DFT results

| Crystal | Symmetry | Case | Functional | Calculated widest gap near the Fermi level [eV] | Calculated gap between filled and empty levels [eV] |
|---|---|---|---|---|---|
| In2N4ScY | No. 166 | O_{N} (next to 3 In and 3 Sc), site fraction 1/16 | PBE | 1.552 | 0.000 |